Calculated properties

With DFT (r2SCAN), we obtain for AlW$_{2}$GeSi$_{2}$ (Aem2, orthorhombic) a calculated band gap of 0.00 eV.
With DFT (r2SCAN), we obtain for Ru5ZnAl6 (Immm) a formation energy of -0.71 eV/atom.